{"formula": "scandium-doped wurtzite GaN (41.7% of cation sites)", "case": "stress-free, one quasi-random Ga28Sc20N48 cell, uniform polarization reversal through the layered hexagonal structure", "xc": "GGA-PBEsol", "half of the polarisation reversal 2P_s along the c-axis [μC cm⁻²]": 111.7}
{"formula": "HfO2:Zr in the polar orthorhombic phase at 25% cation substitution, the dopants filling adjacent (100) cation planes in turn", "case": "stress-free, Hf24Zr8O64 cell", "xc": "HSE06 on r2SCAN+rVV10 geometries", "calculated band gap Eg (counting any defect levels) [eV]": 5.84}
{"formula": "elemental silicon", "case": "pair made of Pt on a lattice site and C on a lattice site (Pt_{Si}–C_{Si}), charge -1, spin 1/2, about Cs symmetry, nucleus: Si with 3 Si at 2.37 Å and 1 Pt at 2.40 Å, 2.4 Å from the atom with the most spin", "xc": "PBEsol on HSE06 geometries", "remark": "rough, as it's sensitive to the k-mesh; the isotropic part lacks core polarization", "isotropic ²⁹Si hyperfine parameter A_iso [MHz]": -78.2, "anisotropic ²⁹Si hyperfine constant b (A∥ = a + 2b) [MHz]": -12.7}
{"formula": "gaseous Fe(CO)3", "case": "name: tricarbonyliron", "xc": "r2SCAN-D4//ωB97X-D3(BJ)", "remark": "the singlet is spin-contaminated, so the true gap is probably about twice this", "singlet–triplet electronic energy gap (ES − ET) [eV]": 0.44}